Calculated properties

## HfZr (space group P-6m2), +3% biaxial strain in the (0001) plane
PET-MAD-S 1.6 (machine-learned potential) results
remark: without LO-TO splitting
highest phonon wavenumber at q = 0 (without LO–TO splitting): 137 1/cm

## trigonal InGa₃Se₃S (space group No. 156), +2% (0001) biaxial strain
PBE+D3(BJ) results
lattice strain Δd/d0 of the (0001) planes: -1.385 %

## rhombohedral CoNi₂Cu (space group No. 160), uniaxial ε_[112̄0] = +2.4%, ε⊥ = 0
DFT (PBE) results
⟨dNN⟩: 2.483 angstrom
distance from nickel to the closest atom in its first coordination shell: 2.460 angstrom
distance from Ni to its farthest first-shell neighbor: 2.557 angstrom

## trigonal HfTa₂C₃ (space group No. 164), uniaxial strain ∥ [11̄00]: -0.5%
DFT (PBE) results
cell volume per atom: 11.4 Å3/atom

## trigonal Sn₂PtS₅Se (space group No. 156), uniaxial ε_[0001] = +1%, ε⊥ = 0
DFT (LDA) results
theoretical Eg^dir: 1.175 eV

## orthorhombic Ti₃Co₂Ge₂Si (space group No. 63)
DFT (PBE) results
magnetic moment: 0.00 Bohr magnetons per atom

## hexagonal HgSnS₂ (space group No. 187)
rev-vdW-DF2 results
unit cell dimension a: 4.127 angstrom
lattice constant c: 17.29 angstrom
D_calc: 4.993 g/cc
⟨dNN⟩: 2.572 angstrom

## cubic bismuth antimonide (space group No. 216)
DFT (PBE) results
cell volume per atom: 45.6 Å3/atom